First-principles data

r2SCAN predicts that Zn2CuMgSr in Imm2 has a permittivity at 633 nm (ε1) of -15 and a permittivity at 633 nm (ε2) of 6.5.